DFT (PBEsol) run on Cu2GeSSe2 in Cmc2_1, (010) in-plane biaxial strain of +2.4%, no out-of-plane cell relaxation finished: lowest optical-branch frequency at the BZ center (negative for an imaginary mode) = 54.58 1/cm